Within PBE+SOC, AlBGaInSb4 in Cm, No. 8 (remark: doubtful: it includes the strain energy of another functional's geometry) is found to have an energy of mixing from InGaAl2Sb4 and InGaB2Sb4 in the Cm structure of 34.50 meV/atom.